Simulation summary

Formula  Space group  System  Method  Result
Ba6SnO8  #225  -3% biaxial strain parallel to (001)  HSE06 hybrid DFT  computed E_gap 2.81 eV
PtPd2Zn6  #12  -2.25% biaxial strain parallel to (001)  r2SCAN+SOC  electronic density of states near the Fermi level (within about 0.2 eV) 0.250 states/eV per atom